Simulation summary

crystal  symmetry  case  functional  remark  result
the first transition state in the aqueous oxidation of the Ge-Ge bond of GeH(GeH3)(OH)-GeH3 (a cluster model of germanium) by peracetic acid with HF  -  3 further explicit waters, etchant at 1 mol/L, its parts already together, multistep oxidation; at this point: Ge-O forms and H transfer  B3LYP-D4/C-PCM  the vibrations don't confirm a saddle  Ge-Ge distance (bond to the leaving group) 2.440 Å; magnitude of the imaginary frequency 22 cm-1; Ge-O distance (forming bond) 3.245 Å; angle between the forming bond and the bond to the leaving group 69 degrees
Ta(110) at zero adsorbate coverage  -  etch step CH3F(g) → CH3 (on 3 Ta) + F (on 3 Ta) (CH3F breaking its C-F bond), 1.23 nm² cell  r2SCAN+rVV10  not checked against measurements  activation barrier (from the adsorbed state) 0.44 eV; transition-state energy (relative to the separated reactants) -0.03 eV; reverse barrier 3.87 eV; overall barrier (largest rise from any state to a later one) 0.44 eV
amorphous In-Zn oxide (In:Zn = 1:2)  -  O atom (bonded to 1 In and 3 Zn; 3.28 Å from the defect) at interstitial H (charge -1; as a hydroxyl; nearest metals Zn at 2.4 Å, Zn at 2.4 Å, Zn at 2.4 Å, Zn at 2.4 Å and In at 2.5 Å)  LAK on r2SCAN geometries  such values missed their lab check; a learned potential made the glass; it may ionize in a larger cell; metals trap two of the electrons, and in HSE06 such forms are almost never as stable as charge +1; the sign means little, as η is near 1  quadrupole coupling C_Q of ¹⁷O 2.39 MHz
SiHCl2/Si-terminated CoSi2(111) with an Co precoverage of 5.4 nm⁻²  -  1.12 nm² cell  RPBE//rev-vdW-DF2  the same calculation in rev-vdW-DF2 missed its lab check on clean surfaces  formation energy (against HCl(g), SiH4(g) and H2(g)) -2.73 eV; change in adsorption energy from the clean surface (positive if weaker) -1.00 eV
amorphous oxide with a metal composition of In:Ga:Zn = 3:2:1  -  O atom (neighbours Ga at 1.92 Å (which has 4 O), Ga at 1.96 Å (4 O), Ga at 1.97 Å (4 O), In at 2.45 Å (6 O); 2.22 Å from the defect) at an O vacancy (charge +2; the missing O was bonded to 1 In and 2 Ga; nearest metals Ga at 1.9 Å, Ga at 2.1 Å, In at 2.1 Å, In at 3.3 Å and Ga at 3.5 Å)  r2SCAN ΔSCF  not checked against measurements; a learned potential made the glass; includes a lasting rearrangement of the glass; without the cell's charged background, about 0.2 eV higher per unit of positive charge  core-level O 1s binding-energy shift (relative to its element's mean in the defect-free film) 1.46 eV
tetragonal PbTiO3  P4mm  Ce on the Pb site  HSE  less sure for a partly filled d or f shell; the host's gap is unsure; not checked against measurements  transition level above valence band (+2/+1) 0.86 eV; transition level below conduction band (+2/+1) 2.26 eV
reaction intermediate of IrCl3 + SiH2Cl2 → IrH(SiHCl2)Cl3 (oxidative addition, gas phase)  -  triplet, with both the old and the new bonds  ωB97M-V//ωB97X-D3(BJ)  not checked against measurements; strong spin-orbit coupling is left out  enthalpy at 298 K relative to the separated reactants -67.6 kJ/mol
fluorinated monoclinic HfO2(-111), with 18.3 F per nm²  -  reaction Hf(NMe2)4* → Hf vacancy + Hf(NMe2)4(g) at a top Hf atom (originally bonded to 6 F; already out on the surface, 6.3 Å from its lattice site), in a rebuilt form of the surface, 1.31 nm² cell  RPBE//r2SCAN+rVV10  not checked against measurements; includes a rearrangement of the surface; the surface has many rebuilt forms, and lower ones may exist; the surface is metastable, as it has a lower form  desorption energy of the etch product -0.98 eV